{"formula": "Si4C3Ge", "sg": "Amm2, #38", "case": "+2.4% axial strain along [010] at fixed cross-section", "xc": "SevenNet-0 (machine-learned potential)", "strain energy E_s [meV/atom]": 5.691, "σ (uniaxial, tension positive) [GPa]": 5.895}
{"formula": "GeSiO4", "sg": "P63", "case": "P3 order with 100% unlike pairs", "xc": "HSE06@PBE", "computed energy band gap [eV]": 6.1}
{"formula": "rock-salt niobium carbide", "sg": "Fm-3m, #225", "xc": "PBE", "bulk modulus K [GPa]": 303, "measured": "bulk modulus = 296 GPa"}
{"formula": "Sc2InAlN4", "sg": "C2/m, #12", "xc": "PET-OMat-S (machine-learned potential)", "lowest zone-centre optic mode frequency (negative when imaginary) [1/cm]": 142.9}